DFT results

compound  space group  method  result
PtNi7  Fm-3m  r2SCAN  a-axis lattice constant 7.118 angstrom; crystal density 11.16 g/cm3; average nearest-neighbour interatomic distance 2.517 angstrom
CaAu2In  Fm-3m  PBEsol  bulk modulus 77 GPa
Na₆S₂Se  #139  r2SCAN  theoretical bandgap 2.87 eV
AlPSSe₃  #1  DSH  theoretical bandgap 2.94 eV